Calculated properties

compound, space group, system, functional, remark, result
the reaction Si2H6* → 2 SiH3* on Si-terminated NiSi2(111) precovered with 15.6 Ni per nm², -, 1.15 nm² cell, optB88-vdW//rev-vdW-DF2, the same calculation in rev-vdW-DF2 missed its lab check on clean surfaces' barriers; the surface itself rearranges, reverse E_a relative to isolated adsorbed products 1.32 eV; E_TS − E(gas-phase reactant) -1.74 eV
transition state of the gas-phase protolysis Ti(CH3)2Cp2 + HI → Ti(CH3)2CpI + CpH, -, "spin multiplicity 1, reaction step 2/2", ωB97X-D3(BJ), -, r_Ti–C (bond cleaved in the reaction) 2.55 Å; Mayer bond order of the reaction's scissile Ti–C bond 0.99; r_H–I (bond cleaved in the reaction) 2.54 Å; Mayer bond order of the reaction's scissile H–I bond 0.14; distance between the Ti and I atoms that become bonded in the reaction 3.77 Å; MBO(Ti–I) for the bond formed during the reaction 0.32
CH₂C(CH)N on the (001) face of Al/Cu-terminated η2-CuAl in the b < c < a setting, -, -, rev-vdW-DF2, the surface itself rearranges, net charge of the adsorbed species by Bader analysis -2.59 e; adsorption-induced work function change at a coverage of one adsorbate per 1.23 nm² 0.17 eV; maximum harmonic vibrational wavenumber of the adsorbate 3042 cm^-1
clean Ir(111), -, "band of the antisymmetric Si-F stretch of F bonded to Si (the higher in wavenumber of 2 such; one mode per cell) at the reacting site before the step F* + SiF3* → SiF4 (earlier: SiF4 dissociates at its bond to F), slab model with a cell area of 1.0 nm²", GGA-PBEsol, not checked against measurements, I_IR per cell (E ⊥ surface) 0.0 km/mol
amorphous SiO₂ with 4.1 nm⁻² Si-CH₃, -, "one impact of a neutral 25 eV H atom, incident along the normal, on a line that passes 0.98 Å from H 1.2 Å above the top and 1.54 Å from H 1.4 Å above the top, slab at 0 K", r2SCAN molecular dynamics, "not checked against measurements; the error in the total energy is over a tenth of the energy lost; the slab is thin for this impact; one trajectory, not a mean; a learned potential made the glass", kinetic energy of the transmitted H 23.47 eV; share of its energy that the transmitted H keeps 93.9 %
orthorhombic (Pca2_1) Hf₀.₅Zr₀.₅O₂(111) ferroelectric capacitor with Ru(0001) electrodes at zero bias, -, "6 cation planes thick, ordered alloy, hcp Ru strained to fit the film, abrupt single-domain model, polarization counted from cubic fluorite, with Nb in place of the metal of the electrode's first plane at its top interface", RPBE on r2SCAN+rVV10 geometries, not checked against measurements, interface-averaged electron Schottky barrier in the up-polarized state minus that in the down-polarized state 0.01 eV; energy difference between the two polarisation directions (upward minus downward) 0.15 J/m2
gallium arsenide (GaAs), -, "Ga-Li pair (Ga_{As}–Liᵢ), most stable configuration of each charge state", HSE, -, "defect level E(0/-1) − E_v, hydrostatic strain with ΔV/V₀ = -1.5% 0.408 eV; defect level E(0/-1) − E_v, hydrostatic strain with ΔV/V₀ = +1.5% 0.409 eV; defect level (0/-1) above E_v with -2% biaxial strain in the (001) plane, in the energetically preferred orientation 0.384 eV; defect level (0/-1) above E_v with +2% biaxial strain in the (001) plane, in the energetically preferred orientation 0.314 eV; (0/-1) charge transition level above the VBM at -1% strain under uniaxial stress along [110], most favorable defect orientation 0.389 eV; (0/-1) charge transition level above the VBM at +1% strain under uniaxial stress along [110], most favorable defect orientation 0.390 eV"
reaction Pt(CH3)3(Cp)* → Pt(cyclo[CCHCHCHCH])(CH3)3* + H* on Si-terminated PtSi(011) (axes b < a < c) precovered with 2.5 H per nm², -, periodic surface cell of 1.58 square nanometres, optB88-vdW//rev-vdW-DF2, the same calculation in rev-vdW-DF2 missed its lab check on clean surfaces' barriers; any barrier to entering the layer is left out, E_TS − E(gas-phase reactant) -0.25 eV
the reaction HfCp2(NH)Cl* → HfCp2(NH)* + Cl* on Hf/N-terminated HfN(100), -, -, harmonic transition-state theory on rev-vdW-DF2, this method missed its lab check on barriers, log₁₀ of the forward rate constant k_f (s⁻¹) at 200 °C 11.1; log₁₀ of the forward rate constant k_f (s⁻¹) at 300 °C 11.3; log₁₀ of the forward rate constant k_f (s⁻¹) at 400 °C 11.5
"GaP(110), otherwise clean", -, "reaction Cl* + H* → HCl(g) (recombinative desorption) at two top atoms that face each other across a trough (Ga-Cl and P-H), computational cell spanning 1.25 nm^2", r2SCAN+rVV10, the saddle may be that of another motion; so low a frequency is only rough, lower bound for the imaginary frequency ν‡ at the saddle point 174 cm^-1
the reaction Ni(dmap)2* → Ni(dmap)* + dmap* on Ni/Si-terminated NiSi(111) precovered with 2.6 Si per nm², -, "1.54 nm² cell, dmap: 1-dimethylamino-2-propoxide", harmonic transition-state theory on RPBE//rev-vdW-DF2, "the path may rise further; only an estimate, as no saddle converged; may be too fast, as any rise to the separated fragments isn't counted", "log₁₀ of the forward rate constant k_f (s⁻¹) at 200 °C 6.7; log₁₀ of the forward rate constant k_f (s⁻¹) at 300 °C 7.6; log₁₀ of the forward rate constant k_f (s⁻¹) at 400 °C 8.3; log10 γ at 300 °C, γ = reaction probability per gas-surface collision -8.6"
alpha-gallium oxide, -, Mn in an interstitial position (Mnᵢ), r²SCAN, this charge state isn't settled, Mn–O nearest-neighbour bond length for charge +3 1.94 Å
hydroxylated m-HfO₂(1̄11) with 2.3 terminal and 2.3 bridging OH groups per nm², -, "band of the W-F stretch of F bonded to Hf and W (mixed with the Hf-F stretch of F bonded to Hf and W; skeletal bend at W bonded to five F and two O; one mode per cell) at the reacting site after the step O-H* + WF6 → O-WF5* + HF, slab model with a cell area of 1.3 nm²", rev-vdW-DF2, "other bonds also changed, which the equation doesn't show; the product may have lower forms", average length of the stretching bonds 2.112 Å
"magnesium and hafnium co-doped AlN, hexagonal BN-like polymorph with planarity enforced, 16.7% and 16.7% of cation sites respectively", -, "in-plane cell vectors of the wurtzite phase's (0001) plane scaled by -1% biaxial strain, one special quasi-random Al₃₂Mg₈Hf₈N₄₈ cell", r2SCAN+rVV10, -, cell volume normalised by the number of cation sites 20.29 Å³; axial ratio c/a 1.425; mean of the two in-plane normal stresses (positive in tension) -32.5 GPa
PtAl2, Fm-3m, "free-standing 1.15 nm diameter [100] nanowire, 36 atoms per repeat, as Al24Pt12", r²SCAN, -, bond deficit of the ideal cut normalised to the bulk bond count (r_cut = 3.07 Å) 21 %; fraction of undercoordinated atoms in the ideal bulk-cut structure 64 %
amorphous ternary oxide containing indium and gallium in a mole ratio of 2 to 1, -, "O atom (bonded to 2 In and 2 Ga; to 1 In and 2 Ga without the defect; 3.25 Å from the defect) at an O vacancy holding one H (charge -1; as H on metal; the missing O was bonded to 2 In and 1 Ga; nearest metals Ga at 1.6 Å, In at 1.9 Å, In at 2.4 Å, In at 3.1 Å and Ga at 3.1 Å)", r²SCAN, "such values missed their lab check; a learned potential made the glass; metals trap two of the electrons, and in HSE06 such forms are almost never as stable as charge +1", nuclear quadrupole coupling constant C_Q of ¹⁷O 2.22 MHz; η (EFG) 0.44
"InMe3 adsorbed on Ge(111), with one H on each top Ge atom", -, "coverage 0.80 per nm², reacted: split into InC2H6 (on Ge) and CH4 (with H from the surface, unbound), 1 In-C bond opened", ωB97M-V//r2SCAN+rVV10, not checked against measurements; other products may be lower, reactive adsorption energy relative to the gas-phase molecule (negative = exothermic) -1.59 eV
a free-standing (210) film of 8 cation layers cut from antipolar orthorhombic (Pbca) Hf0.5Zr0.5O2, -, "indexed on a 10.0 × 5.2 × 5.1 Å cell, Hf and Zr in alternate planes, with 6 H2O taken up on each face per 73 Å² cell", r2SCAN+rVV10, not checked against measurements; sensitive to the arrangement of H, mean bond length of OH with 3 nearest-neighbour cations at the face of lower vacuum energy 2.26 Å; mean Bader charge on OH coordinated to 3 cations on the lower-vacuum-level side -0.69 e; mean bond distance of H₂O attached to 1 cation on the side with the lower vacuum level 2.20 Å; average net Bader charge of H₂O with 1 cation neighbor at the lower-vacuum-level surface -0.01 e
"hydroxylated bixbyite In2O3(111), with 3.4 bridging OH per nm²", -, "N atom (in C12H33HfN4; bonded to H, 2 C and Hf; donating an H bond to O) of reacted Hf(NEtMe)4 (turned into C12H33HfN4 (with H from the slab, on O)), coverage 0.56 per nm²", PBEsol ΔSCF on r2SCAN+rVV10 geometries, "its lab check passed, but had no case like this; other products may be lower", "N 1s BE (vs. E_vac of the adsorbate-free surface, one-point calibration to experiment) 404.12 eV"
RuSi, Pm-3m, interstitial Sn, PBEsol on r2SCAN geometries, not checked against measurements; it pushes an atom of Si off its site, heat of solution of Sn from bulk tin 8.33 eV
amorphous ternary oxide containing gallium and zinc in a mole ratio of 1 to 1, -, "O atom (bonded to 1 Ga and 3 Zn; 2.87 Å from the defect) at an O vacancy holding one H (charge +1; as H on metal; the missing O was bonded to 2 Ga and 1 Zn; nearest metals Ga at 1.8 Å, Zn at 2.1 Å, Ga at 2.8 Å, Zn at 2.9 Å and Ga at 3.2 Å)", HSE06 on r2SCAN geometries, "such values missed their lab check; a learned potential made the glass; the sign means little, as η is near 1", nuclear quadrupole coupling constant C_Q of ¹⁷O -4.26 MHz
amorphous InGaZnO4 (cooled at 3 K/ps), -, "O atom (bonded to 3 Ga; 2.52 Å from the defect) at an O vacancy with one H 4.4 Å away (charge +1; as H on metal; the missing O was bonded to 2 Ga and 1 Zn; the metals nearest to the vacant site are Ga at 1.8 Å, Ga at 2.0 Å, Zn at 2.7 Å, Zn at 2.9 Å and Zn at 3.2 Å)", r²SCAN, such values missed their lab check; a learned potential made the glass, nuclear quadrupole coupling constant C_Q of ¹⁷O 4.94 MHz; η (EFG) 0.47
"amorphous SiOC (9 at.% C, no H, modeled as Si₄₂C₁₀O₆₄)", -, "reaction Si-C + HCl → Si-Cl + H-C of one molecule with one Si-C bond, one typical bond, r(Si–C) = 1.89 Å, CN(attacked Si) = 2 O + 2 C, CN(leaving C) = 4 Si, θ at C = 82°, 112°, 120° relative to the bond", PBE0-D3(BJ) on r2SCAN+rVV10 geometries, "barely checked against measurements; the glass is a bond-switching model; probably about 0.2 eV too low, to judge by coupled cluster on molecules", saddle-point energy (isolated molecule + pristine glass taken as zero) 2.90 eV; reaction barrier measured from the molecule's most stable state beside the bond 3.33 eV
amorphous In-Zn oxide (In:Zn = 1:2), -, "In atom (bonded to 6 O; 3.99 Å from the defect) at an O vacancy holding one H (charge -1; as H on metal; the missing O was bonded to 3 In and 1 Zn; nearest metals In at 2.2 Å, In at 2.2 Å, Zn at 2.3 Å, In at 2.3 Å and In at 3.1 Å)", r²SCAN, "such values missed their lab check, which had only other elements; a learned potential made the glass; it may ionize in a larger cell; metals trap two of the electrons, and in HSE06 such forms are almost never as stable as charge +1", ¹¹⁵In NMR quadrupolar coupling parameter C_Q -172 MHz; η (EFG) 0.74
W(110) with a terrace Cl coverage of 5.3 nm⁻², -, "etch step *WOCl2 + *Cl → WOCl3(g) (the W is an adatom, and takes Cl from the terrace), in-plane supercell area: 1.13 nm2", r2SCAN+rVV10, the saddle may be that of another motion, ZPVE correction to the reaction barrier 0.00 eV
the reaction AlH(CH3)2* → AlH(CH3)* + CH3* on Al/Sc-terminated Al3Sc(111) precovered with 2.5 acac per nm², -, "2.03 nm² cell, acac: acetylacetonate", optB88-vdW//rev-vdW-DF2, the same calculation in rev-vdW-DF2 missed its lab check on clean surfaces' barriers, activation energy from the adsorbed reactant 0.39 eV; reverse E_a relative to isolated adsorbed products 0.93 eV; E_TS − E(gas-phase reactant) -1.06 eV
slab of GaN with SiO₂-covered polar faces, -, Si atom (bonded to 4 O at 1.58 to 1.66 Å; 4.4 Å from the defect's centre; 2.4 Å into the amorphous SiO2 from the interface at the N face (000-1) of GaN) at interstitial H (charge -1; 4.0 Å into the amorphous SiO2 from the interface at the N face (000-1) of GaN) in a stack, r2SCAN ΔSCF on HSE06 geometries, atoms' shifts narrowly missed their lab check; one small model of the interface; atoms move off their sites; the frozen core made Si's shifts 12% too large in test molecules; not converged with the cell's size, E_B − ⟨E_B⟩ for Si 2p (average taken inside the amorphous SiO₂ without the defect) -1.36 eV
monoclinic zirconia, P2₁/c, "S substituting for O (SO), charge -1, spin 1/2, on the O site with 3 Zr at a mean 2.09 Å, about C1 symmetry, nucleus: S with 4 Zr at 2.39 to 3.07 Å and 2 O at 2.69 to 2.72 Å, part of the defect, 2.42 Å from the atom with the most spin", HSE, -, ³³S nuclear quadrupole coupling constant -7.28 MHz; quadrupole asymmetry parameter 0.16; local spin population from Voronoi analysis 0.013 electrons; l = 0 projected spin population in the atom's PAW sphere -0.001 electrons; p-orbital spin population in the atom's PAW sphere -0.005 electrons; d-orbital spin population in the atom's PAW sphere 0.004 electrons
hexagonal La2O3, P-3m1, "Cr on La's site, charge +1, spin 1, about C3v symmetry, nucleus: Cr with 4 O at 1.77 to 1.82 Å, part of the defect and with the most spin", HSE, not checked against measurements, nuclear quadrupole coupling e²qQ/h of ⁵³Cr -0.05 MHz
aluminum nitride (AlN), -, "Ga-N pair (Ga_{Al}–Nᵢ), charge +2, spin 1/2, about C1 symmetry, nucleus: Al with 4 N at 1.83 to 1.95 Å, 2.79 Å from the atom with the most spin", HSE, -, e²qQ/h of ²⁷Al 18.3 MHz; quadrupole asymmetry parameter 0.13; local spin population from Voronoi analysis 0.034 electrons; l = 0 projected spin population in the atom's PAW sphere 0.005 electrons; p-orbital spin population in the atom's PAW sphere 0.018 electrons; d-orbital spin population in the atom's PAW sphere 0.008 electrons
bixbyite yttrium oxide, -, "Hf-N pair (HfY–NO), charge +1, spin 1/2, on the Y site with 6 O at a mean 2.28 Å, about C1 symmetry, nucleus: Hf with 5 O at 2.10 to 2.18 Å and 1 N at 2.14 Å, part of the defect, 2.14 Å from the atom with the most spin", PBEsol on HSE06 geometries, -, local spin population from Voronoi analysis -0.015 electrons
amorphous In-Ga-Zn oxide (In:Ga:Zn = 5:1:6), -, "Zn atom (bonded to 4 O; 3.52 Å from the defect) at an O vacancy with one H 2.1 Å away (charge -1; as H on metal; the missing O was bonded to 2 In and 2 Zn; the metals nearest to the vacant site are In at 1.4 Å, Zn at 2.2 Å, Zn at 2.6 Å, Zn at 2.7 Å and In at 2.7 Å)", r²SCAN, "not checked against measurements; a learned potential made the glass; the structure isn't a minimum in HSE06; it may ionize in a larger cell; metals trap two of the electrons, and in HSE06 such forms are almost never as stable as charge +1; without the cell's charged background, about 0.2 eV higher per unit of positive charge; with the core hole its sign may differ", "Zn 1s binding energy shift without final-state effects, relative to the Zn average in the defect-free film -0.22 eV; initial-state contribution to the Zn 1s binding energy shift, referenced to the same atom with no defect present -0.04 eV"